Crystal, Symmetry, Functional, Remark, Result
MoGd2O6, "I-42m, No. 121", DFT (r2SCAN), doubtful: it includes the strain energy of another functional's geometry, formation energy -3.1 eV per atom
cesium bifluoride (CsHF2), "P63/mmc, No. 194", SevenNet-0 (machine-learned potential), -, shear modulus (Hill average) 2.11 GPa; Young's modulus (Hill average) 6.07 GPa; elastic constant C11 24.14 GPa; elastic constant C12 13.10 GPa; elastic constant C13 12.14 GPa; elastic constant C33 22.74 GPa
Pb3Hg5Te8, P3m1, hybrid DFT (HSE06), -, calculated smallest direct gap 0.433 eV
La6GePb2, "Amm2, No. 38", DFT (r2SCAN), -, formation energy -0.7 eV per atom